First-principles data

| compound | system | method | remark | segregation energy from a substitutional site in bulk Rh (negative if bound) (most stable site) [eV] |
|---|---|---|---|---|
| S at the Rh Σ3 (111)[1-10] symmetric tilt GB (fcc) | solute coverage of one atom per 0.75 nm² | RPBE | the same calculation in r2SCAN missed its lab check | -0.08 |